- orthorhombic Ca₂Si(100)/orthorhombic Ca₂Ge(100), lattice match 2: r2SCAN+rVV10 work of separation (WoS) 1.71 J m⁻², shortest nearest-neighbour distance across the interface 3.05 Å, potential step due to the interface dipole -0.0749 eV
- MAX-phase Zr₂InN(0001) on top of tetragonal Cu₂HgGeS₄(001): r2SCAN+rVV10 with HSE06 band edges (remark: this method failed a lab check: a barrier's change between two metals on one substrate) φ_Bn 0.571 eV, φ_Bp 0.512 eV
- Pm-3n Nb3Te(100) on I-42d AgAlS2(101): r2SCAN+rVV10 (remark: this method failed a lab check: work of separation) work of separation (WoS) 2.11 J m⁻²
- sulvanite-type Cu₃TaTe₄(110)/rhombohedral Ca₂PI(101̄4): r2SCAN+rVV10 work of separation (WoS) 0.580 J m⁻², shortest nearest-neighbour distance across the interface 2.26 Å, potential step due to the interface dipole 0.806 eV
- ZnTe/Zn0.6875Mg0.3125Te on ZnTe(001): HSE06 with spin–orbit coupling conduction band offset E_c(Zn₀.₆₈₇₅Mg₀.₃₁₂₅Te) − E_c(ZnTe) 0.0246 eV, valence band offset E_v(ZnTe) − E_v(Zn₀.₆₈₇₅Mg₀.₃₁₂₅Te) 0.199 eV, calculated band gap E_g of ZnTe 1.99 eV, calculated band gap E_g of Zn₀.₆₈₇₅Mg₀.₃₁₂₅Te 2.21 eV
- anti-ThCr2Si2-type Gd₂BiO₂(001) on top of defect chalcopyrite ZnAl₂Te₄(100): r2SCAN+rVV10 with HSE06 band edges (remark: this method failed a lab check: a barrier's change between two metals on one substrate; 4f levels left out) φ_Bn 1.80 eV, φ_Bp 0.400 eV
- P6/mmm LaGa2(0001) on F-43m BP(111)B: r2SCAN+rVV10 shortest nearest-neighbour distance across the interface 2.82 Å
- P-4m2 Si3Ge(112) [diamond structure (110)] on Pm-3m SrTiO3(110): r2SCAN+rVV10 with HSE06 band edges valence band offset E_v(Si₃Ge) − E_v(SrTiO₃) 3.20 eV, conduction band offset E_c(Si₃Ge) − E_c(SrTiO₃) 0.690 eV
- monoclinic InNbO₄(010)/B1 KI(100): r2SCAN+rVV10 work of separation (WoS) 0.699 J m⁻², shortest nearest-neighbour distance across the interface 2.77 Å, potential step due to the interface dipole 1.29 eV
- α-Al(111)/D88 Ti₅Si₃(0001): r2SCAN+rVV10 work of separation (WoS) 2.96 J m⁻², shortest nearest-neighbour distance across the interface 2.52 Å, Φ(Al) − Φ(Ti₅Si₃) 0.869 eV
- Fm-3m YP(100) on P63/mmc InSe(0001): r2SCAN+rVV10 with HSE06 band edges (remark: this method failed a lab check: a barrier's change between two metals on one substrate) φ_Bn -0.277 eV, φ_Bp 1.40 eV
- tetragonal BaWO₄(001)/emplectite BiCuS₂(001): r2SCAN+rVV10 work of separation (WoS) 0.320 J m⁻², shortest nearest-neighbour distance across the interface 2.12 Å, potential step due to the interface dipole -0.456 eV
- Fm-3m Cu(100) on P-62m SrP(10-10): r2SCAN+rVV10 (remark: this method failed a lab check: work of separation) work of separation (WoS) 1.82 J m⁻²
- tetragonal Mo₅Si₃(110)/trigonal SiO₂(011̄1): r2SCAN+rVV10 shortest nearest-neighbour distance across the interface 1.67 Å
- face-centered cubic Ag(111)/rhombohedral B(011̄2), lattice match 4: r2SCAN+rVV10 shortest nearest-neighbour distance across the interface 2.20 Å, potential step due to the interface dipole -0.437 eV
- 8H-ZnS (space group P63mc): r²SCAN modulus of elasticity in shear 36 GPa, Young's modulus of elasticity 93 GPa [experimental value: ZnS (F-43m): Young's modulus = 74 GPa (polycrystal, standard CVD); ZnS (cubic, F-43m): shear modulus = 33 GPa (293 K, polycrystal average from single-crystal data)]